DFT results

filled skutterudite Fe4LaP12, (001) plane strained biaxially by +2.25% | DFT (PBEsol) | mass per unit volume 5.076 g/cm³ | average nearest-neighbour interatomic distance 2.284 Å | minimum first-shell distance around La 2.955 Å | longest La–neighbour distance in the first coordination sphere 3.392 Å | strain component in the direction normal to (001) -0.997 %; vs measured: unstrained Fe4LaP12 (Im-3): density 5.08 g/cm³ (X-ray density, X-ray diffraction)
AlGaB2N4 [P3m1, #156], (0001) plane strained biaxially by -0.75% | MACE-MPA-0 (machine-learned potential) | E_strained − E_unstrained 1.607 meV per atom | mean in-plane stress σ_∥ (positive = tensile) -4.139 GPa